Calculated properties

Q: What does r2SCAN+rVV10 give for antipolar orthorhombic (Pbca) ZrO2 with Be on 3.12% of the cation sites and compensating vacancies on 1.56% of the O sites (stress-free, one quasi-random Zr31BeO63 cell)?
A: The average Bader charge of Be is 1.76 e, the average Bader charge of Zr is 2.69 e and the average Bader charge of O is -1.35 e.

Task: estimate the r2SCAN+rVV10 on rescaled rev-vdW-DF2 geometries result for a single Ni-for-Al substitution in the surface plane of IrAl(110) with mixed Al/Ir termination (remark: the same calculation in rev-vdW-DF2 missed its lab check on pure metals).
Answer: formation energy of substitutional Ni with respect to elemental solid Al and ferromagnetic bulk Ni 2.68 eV and segregation energy relative to the equivalent site 4.4 Å below the surface (negative if this site is favored) 0.13 eV

Task: estimate the HSE06 result for Te_O in α-quartz silicon(IV) oxide in P3_221, No. 154 (net magnetization 1 μB (q = +1), 0 μB (q = 0)).
Answer: mass-weighted atomic displacement between the relaxed +1 and 0 charge states 2.03 amu^½ Å and maximum ionic displacement between the +1 and 0 charge states 0.16 Å

Task: estimate the PBE0-D3(BJ)//ωB97X-D3(BJ) result for the gas-phase dissociation Zr(OMe) → Zr + OCH3 (remark: not checked against measurements; an atom's spin-orbit lowering may be too small).
Answer: D_0 4.71 eV

Q: What does HSE06 on r2SCAN geometries give for a Ga atom (bonded to 4 O; to 5 O without the defect; 2.98 Å from the defect) at an O vacancy holding one H (charge -1; as H on metal; the missing O was bonded to 1 Ga and 2 Zn; nearest metals Ga at 1.8 Å, Zn at 2.0 Å, Zn at 2.7 Å, Ga at 3.0 Å and Ga at 3.3 Å) in amorphous InGaZnO4 generated with a cooling rate of 3 K/ps (remark: such values missed their lab check; a learned potential made the glass; metals trap two of the electrons, and in HSE06 such forms are almost never as stable as charge +1; includes a lasting rearrangement of the glass; the sign means little, as η is near 1)?
A: The quadrupole interaction constant C_Q of the ⁷¹Ga nucleus is -18.7 MHz.

Task: estimate the PBEsol on HSE06 geometries result for a Mg_Al-V_O pair in corundum (aluminum(III) oxide) (charge 0, spin 1/2, about C1 symmetry, nucleus: Al with 5 O at 1.84 to 1.96 Å, with the most spin).
Answer: ²⁷Al CQ 5.70 MHz and site spin magnetisation (Voronoi-cell integration) 0.243 electrons

Task: estimate the r2SCAN+rVV10 result for AlHMe2 adsorbed on hydroxylated anatase TiO2(001), with 4.7 terminal OH per nm² (coverage 0.78 per nm², intact) (remark: the real surface's reconstruction is left out; at best metastable, as a reacted form is lower in r2SCAN+rVV10).
Answer: shortest H(adsorbate)-Ti(surface) bond length 1.93 Å, shortest Al(adsorbate)-O(surface) bond length 1.85 Å, largest change in Al-H bond length on adsorption 0.116 Å and largest change in Al-C bond length on adsorption 0.011 Å

Q: What does B2GP-PLYP-D3(BJ)//ωB97X-D3(BJ) give for gaseous MoCl(NCMe)2 (name: bis(acetonitrile)chloromolybdenum)?
A: The relative electronic energy of the quartet state (sextet = 0) is 0.06 eV.